First-principles data

AlN(10-10), with one OH on each top Al and one H on each top N, surface O atom (bonded to 2 H and Al; donating an H bond to Cl, donating an H bond to O; level with the adsorbate-free surface's top heavy atom) beside intact adsorbed AlCl3, coverage 1.08 per nm² by r2SCAN+rVV10 (remark: the surface is metastable, as it has a lower form; a bond of the surface opens) -> length of the shortest oxygen–hydrogen bond 1.00 Å, max. O-H bond distance 1.03 Å, bonded O–Al distance 1.82 Å, H···Cl distance as donor D in D–H···Cl 2.03 Å, H···O distance as donor D in D–H···O 1.53 Å